1. GaN (0001) face covered with adsorbed hydrogen, neutral Sb atom on N's site, 0.75 ML H coverage, 1.05 nm² surface cell: r2SCAN+rVV10 average Sb–host bond length for Sb in the sixth atomic layer 2.52 Å
2. low-quartz SiO₂(0001), bare, siloxane-terminated, Hf atom (in Cl3Hf; bonded to 3 Cl, and to 3 O of the surface) of the adsorbed product of the step HfCl4 → HfCl3* + Cl*, coverage = 0.70/nm2: r2SCAN ΔSCF on r2SCAN+rVV10 geometries (remark: not checked against measurements; the product may have lower forms; less sure for a transition metal in a compound) Hf 4f7/2 binding energy shift relative to Hf bonded to 4 Cl in gas-phase HfCl₄ -1.21 eV, initial-state part of BE(Hf 4f7/2) − BE(4f7/2 of Hf bonded to 4 Cl in HfCl₄ gas) -0.48 eV, final-state term of ΔBE(Hf 4f7/2) vs. gas-phase HfCl₄ (reference Hf bonded to 4 Cl) -0.73 eV
3. TeO₂ glass, reaction Te-O + NH3 → Te-NH2 + H-O of one molecule with one Te-O bond, at one 1.84 Å bond picked for a low transition state, with the attacked Te bonded to 4 O, and the leaving O to 1 Te: PBE0-D3(BJ) on r2SCAN+rVV10 geometries (remark: barely checked against measurements; a learned potential made the glass; probably about 0.2 eV too low, to judge by coupled cluster on molecules; the attacked bond doesn't fully break) energy of the transition state with respect to the separated reactants (free molecule and glass) 0.86 eV, barrier to reaction from the molecule's energetically most favourable state beside the bond 0.86 eV
4. AlP:Te (F-43m, [Te] = 1.5×10²¹ cm⁻³, 6.25% of the P sublattice), neutral dopants arranged periodically, fixed undoped r2SCAN cell, without spin-orbit interaction: TASK on r2SCAN geometries (remark: not checked against measurements) rigid-band Fermi level above the CBM of the pristine host at the same electron density 0.550 eV, rigid-band density of states at the Fermi level of the undoped host at the same electron concentration 5.1e+21 per eV per cm³
5. Al₂O₃ on In₀.₅Ga₀.₅As(001) with As termination, regular As-As bond with added F (charge -1; 0.2 Å into the In0.5Ga0.5As from the interface; nearest its centre are F at 2.2 Å, Ga at 3.1 Å and Al at 3.3 Å) in a stack: PBEsol on HSE06 geometries (remark: atoms' shifts narrowly missed their lab check; one small model of the interface; the alloy is an ordered stand-in; the passivant doesn't stay bonded at the defect) defect-induced O 1s BE shift in the initial-state approximation (one atom, 4.9 Å from the defect center) -0.93 eV, defect-induced O 1s BE shift in the initial-state approximation (one atom, 5.0 Å from the defect center) -0.82 eV, defect-induced As 3d BE shift in the initial-state approximation (one atom, 5.0 Å from the defect center) 0.74 eV, defect-induced As 3d BE shift in the initial-state approximation (one atom, 5.1 Å from the defect center) -0.14 eV, defect-induced O 1s BE shift in the initial-state approximation (one atom, 5.3 Å from the defect center) -1.09 eV, defect-induced In 3d BE shift in the initial-state approximation (one atom, 6.1 Å from the defect center) -0.12 eV
6. elementary step SiCl₃OCH₃* → SiCl₂OCH₃* + Cl* on the Si-terminated ZrSi₂(021) surface, axes c < a < b: harmonic transition-state theory on optB88-vdW//rev-vdW-DF2 (remark: the same calculation in rev-vdW-DF2 missed its lab check on barriers; an adsorbed state has a lower form, perhaps behind a barrier; the saddle is mainly another motion than the bond's breaking) log10 k_f(200 °C) in s⁻¹ 8.8, log10 k_f(300 °C) in s⁻¹ 9.2, log10 k_f(400 °C) in s⁻¹ 9.5
7. O vacancy near the SiO₂/Si₀.₅Ge₀.₅(001) interface, Si₀.₅Ge₀.₅ coherently strained to Si, 2.0 Å into the amorphous SiO2 from interface 1, total charge 0, reaction: Si-Si + HF → Si-F + H-Si: r2SCAN+rVV10 (remark: one path at one site in one model; an end point may not be fully relaxed; more than one step, with one saddle converged; not checked against measurements) TS energy referenced to the separated reactants, neutral site and gas-phase HF 0.70 eV
8. C-type scandium oxide, diffusion of scandium-site aluminum via scandium vacancies, path: the lowest for long-range travel, charge -3: r²SCAN (remark: a rival form or path lies close; the pair may not be bound; not checked against measurements) minimum eigenvalue of ΔP_ij = P_ij(saddle) − ⟨P_ij(ground state)⟩, averaged over orientations, P being the elastic dipole tensor (positive for expansion) -8.6 eV, intermediate principal value of the saddle-point elastic dipole tensor relative to the orientation-averaged ground state (positive = expansive) 0.7 eV, highest principal value of the activation elastic dipole tensor (saddle point minus orientation-averaged ground state, positive for expansion) 9.0 eV
9. a-InGaZnO (In:Ga:Zn = 10:1:1), O atom (bonded to 4 In; 3.34 Å from the defect) at an O vacancy (charge 0; the missing O was bonded to 4 In; nearest metals In at 1.7 Å, In at 2.0 Å, In at 2.5 Å, In at 2.9 Å and Zn at 3.7 Å): HSE06 on r2SCAN geometries (remark: such values missed their lab check; a learned potential made the glass; the sign means little, as η is near 1) C_Q(¹⁷O) 2.55 MHz
10. amorphous GaZnO_x (Ga/Zn = 5/1), H atom (of a hydroxyl; nearest O at 0.973 and 2.08 Å; its O has Ga at 1.83 Å (which has 4 O), Ga at 2.06 Å (5 O)) at interstitial H (charge +1; as a hydroxyl; nearest metals Ga at 2.4 Å, Zn at 2.6 Å, Ga at 2.6 Å, Zn at 3.1 Å and Ga at 3.1 Å): HSE06 on r2SCAN geometries (remark: such values missed their lab check, which had only other elements; a learned potential made the glass; includes a lasting rearrangement of the glass) quadrupolar coupling C_Q(²H) 0.273 MHz, electric-field-gradient (EFG) asymmetry η 0.10
11. β-gallium oxide [C2/m, No. 12], sulfur dopant on an oxygen site, O site surrounded by 3 Ga atoms averaging 1.91 Å away, m_tot(q = +1) = 1 μB, m_tot(q = 0) = 0 μB: HSE06 (remark: one charge is never the lowest (negative U); the host also self-traps holes; such energies were too low in their lab check) vertical emission energy for radiative hole capture at charge state 0 0.16 eV, vertical excitation energy from the VBM to the defect level, initial charge state +1 2.23 eV
12. MgO [Fm-3m], Pt on Mg's site, charge 0, spin 1, about Oh symmetry, nucleus: Mg with 6 O at 2.02 to 2.11 Å, 4.25 Å from the atom with the most spin, mean of 6 alike: HSE06 (remark: the isotropic part lacks core polarization) isotropic HFCC of magnesium-25 -2.29 MHz, b(²⁵Mg) = (A∥ − a)/2 -0.26 MHz
13. the gas-phase dissociative ionization e⁻ + Co(NMe2)2 → Co(NMe2)⁺ + NMe2 + 2 e⁻: CCSD(T)//ωB97X-D3(BJ) (remark: not checked against measurements) 0 K thermochemical limit for the reaction 9.96 eV
14. a-InGaZnO (In:Ga:Zn = 1:1:2), O atom (bonded to 1 In and 3 Zn; 3.27 Å from the defect) at interstitial H (charge +1; as a hydroxyl; nearest metals Zn at 2.4 Å, Zn at 2.6 Å, Zn at 2.8 Å, Ga at 2.9 Å and In at 3.0 Å): LAK on r2SCAN geometries (remark: such values missed their lab check; a learned potential made the glass; includes a lasting rearrangement of the glass) C_Q(¹⁷O) -1.20 MHz
15. gallium phosphide (GaP), oxygen dopant on a phosphorus site adjacent to a sulfur dopant on a phosphorus site, Q = +1, S = 1/2, point group ~Cs: HSE06 (remark: this charge is never the stable one) net unpaired spin on all gallium atoms combined 0.57 electrons, net unpaired spin on all oxygen atoms combined 0.10 electrons, net unpaired spin on all phosphorus atoms combined 0.27 electrons, net unpaired spin on all sulfur atoms combined 0.06 electrons
16. the aqueous cleavage of the Si-O bond of Si(OH)2-O in the ring Si(OH)2O(SiH2O)2 (a cluster model of strained SiO2) by HF with H3PO4, 3 further explicit waters, etchant at 1 mol/L, its parts already together, associative path: LC-ωPBE-D3(BJ)/SMD//B3LYP-D4 (remark: this method missed its lab check) activation free energy at 25 °C (largest rise from the reactants or any earlier minimum) 52.1 kJ/mol, log10 of the Eyring rate constant per bond (s⁻¹) at 25 °C and 1 M preassociated etchant 3.7